{"formula": "ordered GaP0.5As0.5", "sg": "Cm", "case": "+3% biaxial strain in the (010) plane, other dimensions held", "xc": "GW (G0W0@r2SCAN)", "calculated smallest direct gap [eV]": 1.532, "observed": "GaP0.5As0.5 (alloy, F-43m): smallest direct gap 2.04 eV (polycrystal, 1e+17 carriers per cm³, 300 K, electroreflectance)"}
{"formula": "Ca2SnTe3", "sg": "P-3m1", "xc": "HSE06", "bulk modulus [GPa]": 41}
{"formula": "Sr2MgSe3", "sg": "P-3m1", "xc": "PET-OMAD-S (machine-learned potential)", "lowest optical phonon at the zone centre (negative if imaginary) [cm⁻¹]": 76.90}
{"formula": "Ti2SnS6", "sg": "P-3m1", "xc": "HLE16", "electron effective mass [m_e]": 1.13}
{"formula": "AgGa6Sn", "sg": "Cmmm", "case": "P4/mmm order", "xc": "BEEF-vdW", "density of states within about 0.4 eV of the Fermi level [states/eV per atom]": 0.377}
{"formula": "PbHg2ZnTe4", "sg": "R3m", "xc": "r2SCAN", "calculated band gap [eV]": 0.49}
{"formula": "Eu2H3Cl", "sg": "P-3m1", "case": "+2.4% biaxial strain in the (0001) plane, other dimensions held", "xc": "GAM", "largest spin moment on one atom [μB]": 6.765, "energy relative to the unstrained cell [meV/atom]": 4.984, "mean in-plane stress, positive in tension [GPa]": 2.153}
{"formula": "Sr5Ca", "sg": "P4/mmm", "xc": "PBEsol", "formation energy [eV/atom]": 0.01}
{"formula": "M-fergusonite LuNbO4", "case": "+2% uniaxial strain along [010]", "xc": "r2SCAN", "volume [Å³/atom]": 12.0}
{"formula": "Cs2PdTe2", "sg": "Immm", "xc": "CAM-B3LYP", "calculated smallest direct gap [eV]": 4.996}
{"formula": "β-oxygen (O)", "case": "-1% biaxial strain in the (0001) plane", "xc": "r2SCAN+D3(BJ)", "remark": "doubtful: two programs disagree under rVV10", "volume [Å³/atom]": 17.9}
{"formula": "Sn7S2Se2Te3", "sg": "R-3m", "xc": "r2SCAN", "lattice constant a [Å]": 4.328, "lattice constant c [Å]": 73.64, "density [g/cm³]": 5.989, "mean distance to the nearest neighbour [Å]": 3.019, "shortest distance from S to its first shell of neighbours [Å]": 2.941, "longest distance from S to its first shell of neighbours [Å]": 2.949}